Computed values

Q: What does r2SCAN+rVV10 give for an F atom (bonded to Si of the surface; one of 2 alike) of reacted octafluorocyclobutane (split into C4F6 (with no bond to the surface) and 2 × F (on Si)) on unpassivated silicon (100) in the p(2×2) tilted-dimer structure (surface concentration Γ = 0.85 nm⁻²) (remark: other products may be lower)?
A: The bond length F-Si (to the surface) is 1.61 Å and the height above the adsorbate-free surface's top heavy atom is 1.2 Å.

Task: estimate the r2SCAN+rVV10 result for an F atom (bonded to Si of the surface) of reacted XeF2 (split into CH3FXe (with CH3 from the slab, with no bond to the surface) and F (on Si)) on α-cristobalite SiO2(101) with 4.9 Si-CH3 per nm² (coverage 0.61 per nm²) (remark: other products may be lower).
Answer: bond length F-Si (to the surface) 1.59 Å and height above the adsorbate-free surface's top heavy atom -0.8 Å